orthorhombic Al₂Sc₂InGa₂N₇ (Imm2, #44)
functional: PBEsol
electron effective mass: 0.52 m0

orthorhombic AuNi₃Sn₄ (Pmma, #51)
functional: PET-OMat-S (machine-learned potential)
cell volume per atom: 18.9 Å^3/atom